## Mg3RhAu2 in No. 123
r2SCAN results
width of hyperbolic range: 0.00 eV
mean interband ε2 from 800 to 2500 nm: 47

## La2PdAu4Ga3 in No. 115
r2SCAN results
width of hyperbolic range: 0.00 eV
mean interband ε2 from 800 to 2500 nm: 38

## PrPd2Si in No. 62
r2SCAN results
width of hyperbolic range: 0.00 eV
mean interband ε2 from 800 to 2500 nm: 32

## CaMg2Rh2 in No. 127
r2SCAN results
width of hyperbolic range: 0.00 eV
mean interband ε2 from 800 to 2500 nm: 36

## NiCuSn4 in No. 123
r2SCAN results
width of hyperbolic range: 0.00 eV
mean interband ε2 from 800 to 2500 nm: 38

## La6Co2Ga in Immm
r2SCAN results
width of hyperbolic range: 0.00 eV
mean interband ε2 from 800 to 2500 nm: 50

## La2IrAu3Al4 in P-4m2
r2SCAN results
width of hyperbolic range: 0.00 eV
mean interband ε2 from 800 to 2500 nm: 37

## CrSbSe2 in No. 166
r2SCAN results
width of hyperbolic range: 0.68 eV
mean interband ε2 from 800 to 2500 nm: 6.0

## Ni7Sn2SiP2 in No. 139
r2SCAN results
width of hyperbolic range: 0.08 eV
mean interband ε2 from 800 to 2500 nm: 50

## Y4Pt3Zn in Imm2
r2SCAN results
width of hyperbolic range: 0.00 eV
mean interband ε2 from 800 to 2500 nm: 51

## Y5GeTe5 in C2/m
r2SCAN+rVV10 results
width of hyperbolic range: 0.00 eV
mean interband ε2 from 800 to 2500 nm: 2.2

## Ca3Mg4Rh4 in No. 71
r2SCAN results
width of hyperbolic range: 0.00 eV
mean interband ε2 from 800 to 2500 nm: 38

## Sc3Ag4Al4 in No. 71
r2SCAN results
width of hyperbolic range: 0.00 eV
mean interband ε2 from 800 to 2500 nm: 37

## BaLaCu2Ge2 in No. 164
r2SCAN results
width of hyperbolic range: 0.07 eV
mean interband ε2 from 800 to 2500 nm: 26

## BaMg9Zn3 in No. 12
r2SCAN results
width of hyperbolic range: 0.00 eV
mean interband ε2 from 800 to 2500 nm: 67

## SrMg11Pt in No. 12
r2SCAN results
width of hyperbolic range: 0.00 eV
mean interband ε2 from 800 to 2500 nm: 51

## Cu7In3 in No. 2
r2SCAN results
width of hyperbolic range: 0.00 eV
mean interband ε2 from 800 to 2500 nm: 51

## La2YTe3 in No. 71
r2SCAN+rVV10 results
width of hyperbolic range: 0.00 eV
mean interband ε2 from 800 to 2500 nm: 4.1

## Pt15Zn4Sb in No. 123
r2SCAN results
width of hyperbolic range: 0.00 eV
mean interband ε2 from 800 to 2500 nm: 46

## Ta5NbMo4 in P4/mmm
r2SCAN results
width of hyperbolic range: 0.00 eV
mean interband ε2 from 800 to 2500 nm: 34

## Sr2Cu7 in No. 166
r2SCAN results
width of hyperbolic range: 0.00 eV
mean interband ε2 from 800 to 2500 nm: 50

## CaPd2GaGe in P4/nmm
r2SCAN results
width of hyperbolic range: 0.00 eV
mean interband ε2 from 800 to 2500 nm: 34

## Sc3Rh2Au in No. 123
r2SCAN results
width of hyperbolic range: 0.00 eV
mean interband ε2 from 800 to 2500 nm: 28

## HoPdZn in No. 189
r2SCAN results
width of hyperbolic range: 0.00 eV
mean interband ε2 from 800 to 2500 nm: 48

## Sc2ZrNiCu2In3 in No. 38
r2SCAN results
width of hyperbolic range: 0.00 eV
mean interband ε2 from 800 to 2500 nm: 29

## La6Sb2AsSe3 in No. 12
r2SCAN+rVV10 results
width of hyperbolic range: 0.00 eV
mean interband ε2 from 800 to 2500 nm: 2.2

## Ti2Zn2C in No. 166
r2SCAN results
width of hyperbolic range: 0.00 eV
mean interband ε2 from 800 to 2500 nm: 51

## Ca4Au3 in No. 166
r2SCAN results
width of hyperbolic range: 0.00 eV
mean interband ε2 from 800 to 2500 nm: 42

## Y3PdAg2 in No. 123
r2SCAN results
width of hyperbolic range: 0.00 eV
mean interband ε2 from 800 to 2500 nm: 21

## LaMg2Pt in No. 63
r2SCAN results
width of hyperbolic range: 0.00 eV
mean interband ε2 from 800 to 2500 nm: 34

## CaPdCu2Ga4 in No. 166
r2SCAN results
width of hyperbolic range: 0.75 eV
mean interband ε2 from 800 to 2500 nm: 27

## Ba2Au5Ga in No. 107
r2SCAN results
width of hyperbolic range: 0.00 eV
mean interband ε2 from 800 to 2500 nm: 27